Formula  Space group  Case  Theory  Phonon-limited resistivity at 77 K from the Ziman formula (r2SCAN, including any spin-orbit correction) [micro-ohm cm]
antimony arsenide (SbAs)  R3m  -  the Boltzmann equation for a metal (r²SCAN, scaled by Ziman's formula, with PBEsol's spin-orbit correction)  8.61
Pt$_3$Cd$_2$In$_2$  R$\bar{3}$m  spin-orbit: if heavy  the Boltzmann equation for a metal (r²SCAN, scaled by Ziman's formula, with PBEsol's spin-orbit correction)  2.30
Ta$_4$Ru  I4/m  -  the Boltzmann equation for a metal (r²SCAN, scaled by Ziman's formula, with PBEsol's spin-orbit correction)  2.14
PtBe$_2$  Fddd  -  the Boltzmann equation for a metal (r²SCAN, scaled by Ziman's formula, with PBEsol's spin-orbit correction)  2.02
ThRu  Cmcm  -  the Boltzmann equation for a metal (r²SCAN, scaled by Ziman's formula, with PBEsol's spin-orbit correction)  8.48
Th$_2$Tl  I4/mcm  -  the Boltzmann equation for a metal (r²SCAN, scaled by Ziman's formula, with PBEsol's spin-orbit correction)  13.68
Sc$_3$Hf$_2$N$_4$  C2/m  -  the Boltzmann equation for a metal (r²SCAN, scaled by Ziman's formula, with PBEsol's spin-orbit correction)  4.89
PbZr$_2$O$_2$  I4/mmm  -  the Boltzmann equation for a metal (r²SCAN, scaled by Ziman's formula, with PBEsol's spin-orbit correction)  11.17
TaW$_2$C$_2$  R$\bar{3}$m  -  the Boltzmann equation for a metal (r²SCAN, scaled by Ziman's formula, with PBEsol's spin-orbit correction)  4.12
Pd$_5$CdSb  P4/mmm  -  the Boltzmann equation for a metal (r²SCAN, scaled by Ziman's formula, with PBEsol's spin-orbit correction)  1.48
ZrGeSb  P4/nmm  -  the Boltzmann equation for a metal (r²SCAN, scaled by Ziman's formula, with PBEsol's spin-orbit correction)  3.68
Ta$_3$Zn$_3$N  Fd$\bar{3}$m  -  the Boltzmann equation for a metal (r²SCAN, scaled by Ziman's formula, with PBEsol's spin-orbit correction)  56.77
TiTaMo  C2/m  -  the Boltzmann equation for a metal (r²SCAN, scaled by Ziman's formula, with PBEsol's spin-orbit correction)  4.71
CaZr2Ir2  I4/mmm  -  the Boltzmann equation for a metal (r²SCAN, scaled by Ziman's formula, with PBEsol's spin-orbit correction)  6.43
Hf$_2$Cd  I4/mmm  -  the Boltzmann equation for a metal (r²SCAN, scaled by Ziman's formula, with PBEsol's spin-orbit correction)  7.68
niobium tin carbide MAX phase  -  -  the Boltzmann equation for a metal (r²SCAN, scaled by Ziman's formula, with PBEsol's spin-orbit correction)  2.33
Zr2Sb  I4/mmm  -  the Boltzmann equation for a metal (r²SCAN, scaled by Ziman's formula, with PBEsol's spin-orbit correction)  6.34
HfZr2N3  P-3m1  spin-orbit: if heavy  the Boltzmann equation for a metal (r²SCAN, scaled by Ziman's formula, with PBEsol's spin-orbit correction)  1.91
Sc$_2$BiS  R$\bar{3}$m  -  the Boltzmann equation for a metal (r²SCAN, scaled by Ziman's formula, with PBEsol's spin-orbit correction)  8.59
Y3Mg2Os  P4/mmm  spin-orbit: if heavy  the Boltzmann equation for a metal (r²SCAN, scaled by Ziman's formula, with PBEsol's spin-orbit correction)  5.25
Y2PPo  I41/amd  spin-orbit: if heavy  the Boltzmann equation for a metal (r²SCAN, scaled by Ziman's formula, with PBEsol's spin-orbit correction)  9.58
LaPt$_5$  P6/mmm  -  the Boltzmann equation for a metal (r²SCAN, scaled by Ziman's formula, with PBEsol's spin-orbit correction)  6.77
CaPtP  P$\bar{6}$m2  -  the Boltzmann equation for a metal (r²SCAN, scaled by Ziman's formula, with PBEsol's spin-orbit correction)  4.00
Hf$_5$BSb$_3$  P6$_3$/mcm  -  the Boltzmann equation for a metal (r²SCAN, scaled by Ziman's formula, with PBEsol's spin-orbit correction)  9.25
Th$_4$N  Pm$\bar{3}$m  -  the Boltzmann equation for a metal (r²SCAN, scaled by Ziman's formula, with PBEsol's spin-orbit correction)  5.60
BaPt$_2$SnBi  P2$_1$/m  -  the Boltzmann equation for a metal (r²SCAN, scaled by Ziman's formula, with PBEsol's spin-orbit correction)  15.08
Hf$_2$AlC MAX phase  P6$_3$/mmc  -  the Boltzmann equation for a metal (r²SCAN, scaled by Ziman's formula, with PBEsol's spin-orbit correction)  2.24
Ba3Cu4Sb4  C2/m  -  the Boltzmann equation for a metal (r²SCAN, scaled by Ziman's formula, with PBEsol's spin-orbit correction)  23.80
LuHfN$_2$  R$\bar{3}$m  -  the Boltzmann equation for a metal (r²SCAN, scaled by Ziman's formula, with PBEsol's spin-orbit correction)  1.16
Hf2TaGe2  P4/mbm  -  the Boltzmann equation for a metal (r²SCAN, scaled by Ziman's formula, with PBEsol's spin-orbit correction)  3.68
YHf$_4$N$_5$  I4/m  -  the Boltzmann equation for a metal (r²SCAN, scaled by Ziman's formula, with PBEsol's spin-orbit correction)  2.28
indium(II) telluride (InTe)  Fm$\bar{3}$m  spin-orbit: if heavy  the Boltzmann equation for a metal (r²SCAN, scaled by Ziman's formula, with PBEsol's spin-orbit correction)  5.45